O at the Cu(111)/Ta-terminated rock-salt TaN(111) coincidence interface (area per solute 0.72 nm², supercell with 13:9 surface cells, rotation angle 13.9°, in-plane strains in TaN of -2.3% and -2.3%) was studied in GGA-PBEsol (remark: the same calculation in r2SCAN missed its lab check; an idealized interface, with no sites tried inside the TaN; the partner has distorted; the conductor would break within itself first), where its Δ(2γ_int) per solute atom in the Rice-Wang model, solute on the TaN fracture surface (negative = embrittling) equals -2.92 eV. Within GGA-PBEsol, interstitial F at the Σ5 (310)[001] symmetric tilt grain boundary in CsCl-type NiAl (one solute atom per 0.78 nm²) (remark: not checked against measurements) is found to have a ΔW$_{sep}$ per solute atom (Rice-Wang), as-cleaved solute site, negative for embrittlement of -2.07 eV. Within GGA-PBEsol, bcc Mo Σ5 (001) twist grain boundary containing F (solute coverage of one atom per 0.99 nm²) (remark: only its sign in r2SCAN was checked against measurements) is found to have a Δ(2γ_int) per solute atom in the Rice-Wang model, solute at its most stable site on either fracture surface (negative = embrittling) of -3.30 eV. the Mn-doped (11$\bar{2}$2)[1$\bar{1}$00] symmetric tilt GB in hcp Ru (solute coverage of one atom per 0.95 nm²) was studied in r2SCAN meta-GGA (remark: only its sign was checked against measurements; the host has moments that may be an artifact), where its Δ(2γ_int) per solute atom in the Rice-Wang model, solute at its most stable site on either fracture surface (negative = embrittling) equals -0.74 eV and its W$_{sep}$(segregated) − W$_{sep}$(clean), solute at the lowest-energy site on either fracture surface equals -0.13 J m⁻².